Simulation summary

We ran r²SCAN ΔSCF on r²SCAN+rVV10 geometries on a C atom (bonded to H and 2 C, and to 2 Mo of the surface; one of 2 alike) of intact adsorbed Mo(C6H6)2 on bare (110)-oriented molybdenum surface (adsorbate coverage of 0.89 per nm²) (remark: its lab check passed, but had no case like this; partly dissociated, with a bond stretched by over 18%; at best metastable, as a reacted form is lower) and found that its binding energy of the C 1s photoemission line (zero at the Fermi level, calibrated using one measured line) is 284.19 eV.